r²SCAN run on PtLi3Ge2 (P-3m1, #164) finished: atomic volume = 14.0 Å3/atom
r²SCAN+rVV10 run on AuAgAs2Te2 (Cc, #9) finished: atomic volume = 25.6 Å3/atom
r²SCAN+rVV10 run on AsTe2 (P21/c, #14) finished: atomic volume = 31.2 Å3/atom
r²SCAN run on Ti2Al2GeO9 (R-3c, #167) finished: atomic volume = 9.3 Å3/atom